{"formula": "PbSr3O4", "sg": "No. 217", "xc": "r²SCAN, without spin-orbit coupling, at 300 K", "electron density-of-states effective mass [m0]": 1.59, "valence-band DOS effective mass [m0]": 0.29}
{"formula": "SnP2O7 (stannic pyrophosphate)", "sg": "No. 14", "xc": "a calculation of effective masses (r²SCAN on HSE06's structure, without spin-orbit coupling)", "electron density-of-states effective mass [m0]": 0.70, "valence-band DOS effective mass [m0]": 8.66, "direction-averaged hole mass [m0]": 8.40, "minimum CB to CB+1 separation ΔE_min around the CBM [eV]": 0.42, "electron effective mass in the lightest direction [m0]": 0.68, "electron effective mass in the heaviest direction [m0]": 0.74}
{"formula": "Bi2WO6", "sg": "Pbcn", "xc": "r²SCAN, without spin-orbit coupling, at 300 K", "electron density-of-states effective mass [m0]": 3.75, "valence-band DOS effective mass [m0]": 5.92}
{"formula": "HfMg4N4", "sg": "No. 82", "xc": "r²SCAN", "electron density-of-states effective mass [m0]": 0.42, "valence-band DOS effective mass [m0]": 15.36, "minimum CB to CB+1 separation ΔE_min around the CBM [eV]": 3.06, "electron effective mass in the lightest direction [m0]": 0.41, "electron effective mass in the heaviest direction [m0]": 0.43, "magnitude of the exchange splitting of the conduction band edge [eV]": 0.00}
{"formula": "HfBi2O4S", "sg": "No. 14", "xc": "r²SCAN+rVV10", "electron density-of-states effective mass [m0]": 0.30, "valence-band DOS effective mass [m0]": 4.99, "minimum CB to CB+1 separation ΔE_min around the CBM [eV]": 0.31, "electron effective mass in the lightest direction [m0]": 0.21, "electron effective mass in the heaviest direction [m0]": 0.75, "magnitude of the exchange splitting of the conduction band edge [eV]": 0.00}
{"formula": "SiAs2O7", "sg": "P63/m", "xc": "a calculation of effective masses (r²SCAN on HSE06's structure, without spin-orbit coupling)", "electron density-of-states effective mass [m0]": 0.55, "valence-band DOS effective mass [m0]": 6.72, "direction-averaged hole mass [m0]": 4.20, "minimum CB to CB+1 separation ΔE_min around the CBM [eV]": 0.83, "electron effective mass in the lightest direction [m0]": 0.47, "electron effective mass in the heaviest direction [m0]": 0.61}
{"formula": "SnZrSe3", "sg": "No. 148", "xc": "r²SCAN+rVV10, without spin-orbit coupling, at 300 K", "electron density-of-states effective mass [m0]": 2.55, "valence-band DOS effective mass [m0]": 0.50}
{"formula": "AlGaAgNaO4", "sg": "No. 156", "xc": "r²SCAN+rVV10", "electron density-of-states effective mass [m0]": 0.58, "valence-band DOS effective mass [m0]": 18.18, "minimum CB to CB+1 separation ΔE_min around the CBM [eV]": 2.11, "electron effective mass in the lightest direction [m0]": 0.49, "electron effective mass in the heaviest direction [m0]": 0.68, "magnitude of the exchange splitting of the conduction band edge [eV]": 0.00}
{"formula": "Na4TeO5", "sg": "No. 2", "xc": "r²SCAN", "electron density-of-states effective mass [m0]": 0.47, "valence-band DOS effective mass [m0]": 16.69, "minimum CB to CB+1 separation ΔE_min around the CBM [eV]": 1.81, "electron effective mass in the lightest direction [m0]": 0.44, "electron effective mass in the heaviest direction [m0]": 0.54, "magnitude of the exchange splitting of the conduction band edge [eV]": 0.00}